Task: estimate the hybrid DFT (HSE06) result for Fe₂Co₂SiGe in Pmn2₁.
Answer: magnetic moment per atom 1.44 μB per atom

Task: estimate the DFT (r2SCAN) result for a Ru₃Co₃Ni₂Al₄(100) slab in P2/m (thickness t = 6.1 Å).
Answer: magnetic moment per atom 0.47 μB per atom

Q: What does DFT-PBEsol give for a TaWCo₄(101̄0) slab in P3̄m1 (thickness t = 4.0 Å)?
A: The magnetic moment per atom is 0.36 μB per atom.

Task: estimate the v2-sregTM result for Zr₄Fe₂As₃ in Amm2.
Answer: magnetic moment per atom 0.41 μB per atom

Task: estimate the DFT-PBEsol result for a beta-BiFeO₃(001) slab in Pnma (thickness t = 8.1 Å) (remark: not the ground state).
Answer: magnetic moment per atom 0.78 μB per atom

Task: estimate the DFT (r2SCAN) result for a Cr₅Al(101) slab in P4/mmm (thickness t = 10.9 Å) (remark: doubtful).
Answer: magnetic moment per atom 0.58 μB per atom

Q: What does TM give for Mn₄Ir₃PtSn₄ in P4̄3m (remark: not the ground state)?
A: The magnetic moment per atom is 1.19 μB per atom.

Q: What does DFT-PBEsol give for a HfFeGe(100) slab in I4/mmm (thickness t = 5.6 Å)?
A: The magnetic moment per atom is 0.30 μB per atom.

Q: What does HISS give for Tl₂MnSiSe₄ in I4̄2m (remark: not the ground state)?
A: The magnetic moment per atom is 0.62 μB per atom.

Q: What does DFT-PBEsol give for an Ag₂Cr₂SiS₆(010) slab in C2/m (thickness t = 10.2 Å) (remark: not the ground state)?
A: The magnetic moment per atom is 0.55 μB per atom.

Q: What does DFT-PBEsol give for a RuCoNi(100) slab in I4mm (thickness t = 10.2 Å) (remark: doubtful)?
A: The magnetic moment per atom is 0.63 μB per atom.

Q: What does hybrid DFT (HSE06) give for a Rh₅CoAl₄(110) slab in P4/mmm (thickness t = 6.3 Å)?
A: The magnetic moment per atom is 0.32 μB per atom.

Task: estimate the HSE12s result for a MnFe₇(100) slab in Cmmm (thickness t = 5.6 Å).
Answer: magnetic moment per atom 3.21 μB per atom

Q: What does DFT-PBEsol give for Mn₂Hf₃S₈ in C2/m?
A: The magnetic moment per atom is 0.75 μB per atom.

Task: estimate the DFT (LDA) result for a RbMnSe₂(100) slab in I4̄m2 (thickness t = 7.9 Å).
Answer: magnetic moment per atom 0.96 μB per atom

Q: What does DFT-PBEsol give for a film, in (100) orientation, of Y₄Ru₃Ni (t_film ≈ 7 Å, surface ∥ parent {110}_cubic, outermost Ni → Co)?
A: The magnetic moment per atom is 0.13 μB per atom.